First-principles data

r²SCAN+rVV10 run on a free-standing (110) film of 4 cation layers cut from rutile (P42/mnm) TiO2, 2×1 cell, with 2 × (O added as a peroxide) on each face per 38 Å² cell (remark: not checked against measurements) finished: tensile (+) or compressive (−) surface stress along the cell's 5.90 Å axis = -0.68 N/m, transverse surface stress (90° to the 5.90 Å cell axis, tensile > 0) = -0.04 N/m, magnitude of the surface stress f_xy (x along the 5.90 Å cell edge) = 1.04 N/m